{"compound": "Al15CrN16", "space_group": "P3m1", "method": "r²SCAN", "formation enthalpy [eV atom⁻¹]": -1.5}
{"compound": "Ba2Sc2GeO3", "space_group": "P4/nmm", "method": "r²SCAN", "formation enthalpy [eV atom⁻¹]": -2.5}
{"compound": "Na4Zn3S5", "space_group": "Pnma", "method": "r²SCAN", "formation enthalpy [eV atom⁻¹]": -1.2}
{"compound": "Ni2TiSi2O8", "space_group": "P-1", "method": "r2SCAN+U", "formation enthalpy [eV atom⁻¹]": -2.5}